First-principles data

* Sn3InPd4Ba2 in P-4m2, #115, neutral In_Pd center (site 3 of 3), 30-atom simulation cell, with respect to the elemental phases: HSE06 (remark: doubtful: it includes the strain energy of another functional's geometry) ΔE_f 0.86 eV
* Pt3TeSSe4 in P3m1, neutral S vacancy, 36-atom cell, from the pure elements: HSE06+D3(BJ) (remark: doubtful: it includes the strain energy of another functional's geometry) ΔE_f 1.96 eV
* Hf3Si2 in P4/mbm, #127, neutral V_Hf center (6-fold site), Hf-rich limit, 30-atom supercell: r2SCAN ΔE_f 4.09 eV
* Pt2Ta2ZrSe10 in P-3m1, #164, neutral V_Se center (site 5 of 5), 45-atom simulation cell, with respect to the elemental phases: OFR2 (remark: doubtful: it includes the strain energy of another functional's geometry) ΔE_f 1.91 eV
* YLaP2 in P4/mmm, #123, neutral V_P center (next to 2 La and 4 Y), 32-atom simulation cell, with respect to the elemental phases: r2SCAN ΔE_f 3.44 eV
* MoNb4S10 in R3m, #160, neutral V_Nb center (site 3 of 4), 45-atom simulation cell, with respect to the elemental phases: HSE06+D3(BJ) (remark: doubtful: it includes the strain energy of another functional's geometry) ΔE_f 5.88 eV
* Ni4Co3Ir in C2/m, #12, neutral V_Ni center (next to 5 Co, 1 Ir and 6 Ni), 32-atom simulation cell, with respect to the elemental phases: optPBE-vdW (remark: doubtful: it includes the strain energy of another functional's geometry) ΔE_f 1.27 eV
* In7CuLa2 in P4mm, #99, neutral V_In center (site 2 of 5), 30-atom simulation cell, with respect to the elemental phases: optB88-vdW (remark: doubtful: it includes the strain energy of another functional's geometry) ΔE_f -0.80 eV
* In5P2As2Sb in Cm, #8, neutral Sb_In center (next to 3 P and 1 Sb), 30-atom simulation cell, with respect to the elemental phases: r2SCAN ΔE_f 2.03 eV
* HfZrS2Te2, neutral Te vacancy in a sheet, 36-atom cell, from the pure elements: r2SCAN ΔE_f 2.32 eV
* Ti2S3 in P-31c, neutral Ti vacancy (site 2 of 3), 40-atom cell, Ti-rich: HSE06 (remark: doubtful: it includes the strain energy of another functional's geometry) ΔE_f 2.54 eV
* LaHfNbN3 in P21/m, neutral La vacancy, 24-atom cell, from the pure elements: r2SCAN ΔE_f 4.06 eV
* Au4MgSr2Ge3 in P-4m2, #115, neutral V_Au center (site 3 of 3), 30-atom simulation cell, with respect to the elemental phases: PBEsol ΔE_f 1.48 eV
* CoRu5NbTa in P4/mmm, #123, neutral Nb_Ta center, 32-atom simulation cell, with respect to the elemental phases: MACE-MPA-0 (machine-learned potential) ΔE_f 0.35 eV
* ZrHfCTe in P-3m1, #164, neutral V_C center (next to 6 Zr), 32-atom simulation cell, with respect to the elemental phases: HSE06 (remark: doubtful: it includes the strain energy of another functional's geometry) ΔE_f 3.13 eV
* V3NbTa4C8 in Pmm2, #25, neutral Vac_Ta center (site 2 of 3), 32-atom simulation cell, with respect to the elemental phases: r2SCAN ΔE_f 4.44 eV
* Mo4NiCuAl10 in Pmmm, neutral Mo-on-Al antisite (next to 8 Al and 4 Mo), 32-atom cell, from the pure elements: HSE06 (remark: doubtful: it includes the strain energy of another functional's geometry) ΔE_f 1.54 eV
* SnRhHf in P-62c, #190, neutral V_Sn center, 36-atom simulation cell, with respect to the elemental phases: r2SCAN ΔE_f 2.79 eV
* InIr4Sr2Sb3 in P-4m2, #115, neutral V_Sb center (5-fold site), 40-atom simulation cell, with respect to the elemental phases: r2SCAN-L (remark: doubtful: it includes the strain energy of another functional's geometry) ΔE_f 3.02 eV
* SnRh6Mg5 in C2/m, #12, neutral C_i center, 36-atom simulation cell, with respect to the elemental phases: rev-vdW-DF2 (remark: doubtful: it includes the strain energy of another functional's geometry) ΔE_f 2.18 eV
* In6AgBa in P4/mmm, #123, neutral V_Ba center, 32-atom simulation cell, with respect to the elemental phases: PET-OMat-S (machine-learned potential) ΔE_f 2.67 eV
* Co3MnB2 in Fmm2, #42, neutral V_B center, 36-atom simulation cell, with respect to the elemental phases: MACE-MPA-0 (machine-learned potential) ΔE_f 1.53 eV
* Ga2AlAs2Sb in Pm, neutral Sb-on-As antisite (site 3 of 4), 24-atom cell, from the pure elements: optPBE-vdW ΔE_f 0.50 eV
* Sc3Si5 in P31m, neutral Sc interstitial, 24-atom cell, Sc-rich: PBEsol ΔE_f 1.72 eV
* Al3Cu3Ir2 in P3m1, #156, neutral V_Ir center (next to 6 Al and 5 Cu), 32-atom simulation cell, with respect to the elemental phases: PBEsol ΔE_f 1.68 eV
* TiAl2PbO6 in C2/c, #15, neutral H_i center, 40-atom simulation cell, with respect to the elemental phases: r2SCAN ΔE_f 1.40 eV
* Pt4La3Ge4 in Immm, #71, neutral Pt_i center, 33-atom simulation cell, with respect to the elemental phases: HSE06 (remark: doubtful: it includes the strain energy of another functional's geometry) ΔE_f -0.38 eV
* Cr2MnTeO8 in Cmmm, #65, neutral Te_Cr center, 24-atom simulation cell, with respect to the elemental phases: r2SCAN (remark: not the ground state; doubtful: it includes the strain energy of another functional's geometry) ΔE_f 5.62 eV
* TiMo2Ge6 in C222, neutral Ge vacancy (next to 5 Ge, 2 Mo and 3 Ti), 36-atom cell, from the pure elements: MACE-MPA-0 (machine-learned potential) ΔE_f 0.91 eV
* Fe2Ba2OSe2F2 in I4/mmm, #139, neutral V_F center, 36-atom simulation cell, with respect to the elemental phases: HSE06 (remark: doubtful: it includes the strain energy of another functional's geometry) ΔE_f 5.82 eV
* Mo2NbTa in Pmmm, #47, neutral Ta_Mo center (next to 4 Mo and 4 Nb), 32-atom simulation cell, with respect to the elemental phases: PET-MAD-S 1.6 (machine-learned potential) ΔE_f -0.09 eV
* MgBa3O in Pm-3m, #221, neutral V_O center, 40-atom simulation cell, with respect to the elemental phases: HSE06 (remark: doubtful: it includes the strain energy of another functional's geometry) ΔE_f 5.99 eV